Computed values

With PBEsol, we obtain for the (110) surface of B2 MgAu (Pm-3m, cubic) (film 20.8 angstroms in thickness) a surface energy of 0.96 J/m2.

With PET-OMAD-S+D3(BJ) (machine-learned potential), we obtain for the (10-10) surface of Ga5AlN6 (P31m, trigonal) (film 9.5 angstroms in thickness) a surface energy of 2.27 J/m2.

Calculations on the (010) surface of Ge4S2SeTe (Cm) (7.9 Å film) with PBE (remark: doubtful: it includes the strain energy of another functional's geometry) yield a surface energy of 0.16 J/m2.

Calculations on the (110) surface of NbRu2Ti (Fm-3m) (6.6 Å film) with r2SCAN (remark: doubtful: it includes the strain energy of another functional's geometry) yield a surface energy of 2.28 J/m2.